Computed values

optB88-vdW//r2SCAN+rVV10 predicts that the reaction [C3H7O]* + Hf(NMe2)4 → NMe2* + [C3H7O]Hf(NMe2)3 (Hf(NMe2)4 = tetrakis(dimethylamido)hafnium) at a full inhibitor layer of isopropanol (bound by iPrOH + OH* → C3H7O* + H2O; 5.0 per nm²) on amorphous HfO2 surface bearing 6.7 OH groups per nm² (simulation cell cross-section 1.19 nm²) (remark: not checked against measurements; from a constrained structure, not a true saddle; one patch of a glass that a learned potential made; the top may be a constrained point on the way into the layer) has a transition-state energy relative to the separated reactants of 1.53 eV.
transition-state theory on optB88-vdW//r2SCAN+rVV10 predicts that GaCl3 adsorbed on a full inhibitor layer of aniline (bound by aniline → C6H6N* + ½ H2; 4.5 per nm²) on bare TiN(100) (1.78 nm² cell) (remark: not checked against measurements; its electronic state is in doubt; with estimated vibrations) has an activation energy of non-dissociative desorption at 250 °C (Arrhenius) of 0.88 eV, a log10(k_des/s⁻¹) for molecular desorption at 150 °C of 6.9, a log10(k_des/s⁻¹) for molecular desorption at 250 °C of 9.0 and a log10(k_des/s⁻¹) for molecular desorption at 350 °C of 10.3.
ωB97M-V//r2SCAN+rVV10 gives the reaction Ru(PhEt)(Et-chd) → RuC16H22(H)* (in which its Ru-C bond parts, with what it took from the surface in brackets; Ru(PhEt)(Et-chd) = (1-ethyl-1,4-cyclohexadiene)(ethylbenzene)ruthenium) on α-cristobalite SiO2(101) with 4.9 Si-H per nm² (1.63 nm² cell) (remark: not checked against measurements) a ΔE_rxn (separated reactants → adsorbed products) of -0.40 eV.
transition-state theory on optB88-vdW//r2SCAN+rVV10 gives MoCl5 adsorbed on a full inhibitor layer of 1-octanethiol (bound by OctSH → C8H17S* + ½ H2; 6.1 per nm²), less one molecule per cell, on clean W(110) surface (simulation cell cross-section 1.48 nm²) (remark: not checked against measurements; it binds more strongly between the inhibitors; the adsorbed precursor is ionized, so this holds only at about one per cell; with estimated vibrations) an activation energy of non-dissociative desorption at 400 °C (Arrhenius) of 1.05 eV, a log10(k_des/s⁻¹) for molecular desorption at 250 °C of 6.7, a log10(k_des/s⁻¹) for molecular desorption at 400 °C of 9.0 and a log10(k_des/s⁻¹) for molecular desorption at 550 °C of 10.4.